Simulation summary

bixbyite In2O3 (space group Ia-3), substitutional C on the O site neighboring substitutional W on the In site (C_O–W_In), C1-symmetric defect with net charge +1 by RPBE at r2SCAN's lattice => bond length C-W (at the defect) 1.837 Å